Compound; Symmetry; Method; Formation energy [eV/atom]; experiment
Ta₃VN₄; P6̄m2; r²SCAN; -1.3; -
CuCaP; P6₃/mmc; PET-MAD-S 1.6 (machine-learned potential); -1.0; -
B2 AlCo; Pm3̄m; PBE; -0.6; formation enthalpy -108.4 kJ/mol (B2)
TaTiC; P3m1; PBEsol; -0.6; -